{"compound": "trigonal Mn2PbF6", "space_group": "P-31m, no. 162", "method": "HLE17", "largest spin moment on one atom [μB]": 4.709}
{"compound": "monoclinic Co2Fe3Mn2", "space_group": "Cm, no. 8", "system": "under +1.8% shear between [010] and [001]", "method": "HSE06", "density of states within about 0.2 eV of the Fermi level [states/eV per atom]": 0.274, "spin polarisation near the Fermi level [%]": -31.19, "largest spin moment on one atom [μB]": 3.579}
{"compound": "monoclinic ordered Ga0.5Al0.5As", "space_group": "Cm, no. 8", "method": "PBE0@PBE", "calculated band gap [eV]": 2.35}
{"compound": "rhombohedral ZnPbIn2Cl6", "space_group": "R-3, no. 148", "method": "r²SCAN", "calculated smallest direct gap [eV]": 2.958}
{"compound": "monoclinic BiAg2F8", "space_group": "C2/m, no. 12", "method": "LDA", "remark": "doubtful: it includes the strain energy of another functional's geometry", "formation energy [eV/atom]": -1.64}
{"compound": "rhombohedral ScNaS2", "space_group": "R-3m, no. 166", "system": "uniaxially strained by +3% along [11-20]", "method": "SevenNet-0+D3(BJ) (machine-learned potential)", "volume [Å³/atom]": 19.6}
{"compound": "Sc2H2ClBr3", "space_group": "P3m1", "method": "LDA", "calculated band gap [eV]": 2.54}
{"compound": "tetragonal HfO2", "space_group": "I41/amd, no. 141", "system": "constrained to the AmO2 lattice", "method": "GGA-PBEsol", "calculated smallest direct gap [eV]": 3.974, "measured": "unstrained HfO2 (phase not stated): smallest direct gap = 5.9 eV"}
{"compound": "orthorhombic Sb2Se3", "system": "under +3% shear between [001] and [010]", "method": "rev-vdW-DF2", "hole mass (harmonic mean over directions) [m_e]": 0.447, "energy relative to the unstrained cell [meV/atom]": 1.797, "shear stress [GPa]": 0.692}
{"compound": "monoclinic Ni6Ru4Co3Fe", "space_group": "Pm, no. 6", "method": "GGA-PBEsol", "calculated band gap [eV]": 0.00}
{"compound": "rhombohedral TaLaBa2O6", "space_group": "R-3, no. 148", "system": "-1.5% isotropic strain within the (11-20) plane", "method": "GGA-PBEsol", "remark": "doubtful: the cells may differ in a second way, such as a distortion that only some of them made, so their differences needn't come from the stated change", "hole mass (harmonic mean over directions) [m_e]": 1.392, "energy relative to the unstrained cell [meV/atom]": 3.714, "mean in-plane stress, positive in tension [GPa]": -2.790}
{"compound": "TlSe-type In0.5Ga0.5Se", "space_group": "I4/mcm, no. 140", "system": "initial symmetry I4cm", "method": "SCAN", "remark": "doubtful: it includes the strain energy of another functional's geometry", "formation energy [eV/atom]": -0.57}